Simulation summary

r2SCAN run on MgPd5Ag2 (I4/mmm) finished: ρ = 10.27 g/cm³, energy relative to competing phases = 6 meV/atom, cohesive energy = 3.76 eV/atom, density of states at the Fermi energy = 0.72 per eV per atom
r2SCAN run on Sr5Al10Si14O48 (P1) finished: ρ = 2.96 g/cm³, energy relative to competing phases = 35 meV/atom, cohesive energy = 6.40 eV/atom
r²SCAN+rVV10 run on BaCuBi (P63/mmc) finished: ρ = 7.50 g/cm³, energy relative to competing phases = 62 meV/atom, cohesive energy = 3.64 eV/atom, density of states at the Fermi energy = 0.04 per eV per atom
r2SCAN run on Ti4TaAl3 (P4/mmm) finished: ρ = 5.73 g/cm³, energy relative to competing phases = 34 meV/atom, cohesive energy = 5.02 eV/atom, density of states at the Fermi energy = 0.67 per eV per atom
B3LYP run on Zn16O15Te (Cm) finished: ρ = 5.64 g/cm³, energy relative to competing phases = 82 meV/atom
r²SCAN+rVV10 run on AuSi (Pnma) finished: ρ = 10.08 g/cm³, energy relative to competing phases = 140 meV/atom, cohesive energy = 4.18 eV/atom, density of states at the Fermi energy = 0.44 per eV per atom
r²SCAN+rVV10 run on L21 ScAg2In finished: ρ = 8.27 g/cm³, energy relative to competing phases = -36 meV/atom, cohesive energy = 3.65 eV/atom, density of states at the Fermi energy = 0.37 per eV per atom
r²SCAN+rVV10 run on Ag2MgGeS4 (I-4) finished: ρ = 4.15 g/cm³, energy relative to competing phases = 18 meV/atom, cohesive energy = 3.70 eV/atom
r2SCAN run on CaHf4N6 (Cmcm) finished: ρ = 10.01 g/cm³, energy relative to competing phases = -8 meV/atom, cohesive energy = 7.02 eV/atom
r2SCAN run on MgTa48W16 (R3m), without spin polarization finished: ρ = 17.02 g/cm³, cohesive energy = 7.80 eV/atom, density of states at the Fermi energy = 0.943 per eV per atom
r2SCAN run on ScCoGe (Pnma) finished: ρ = 6.34 g/cm³, energy relative to competing phases = -42 meV/atom, density of states at the Fermi energy = 0.29 per eV per atom
r²SCAN+rVV10 run on BaZnBi2 (I4/mmm) finished: ρ = 8.13 g/cm³, energy relative to competing phases = 5 meV/atom, cohesive energy = 2.85 eV/atom, density of states at the Fermi energy = 0.12 per eV per atom [experiment: density = 7.98 g/cm³ (SrZnBi2 type, single crystal, X-ray density, X-ray diffraction)]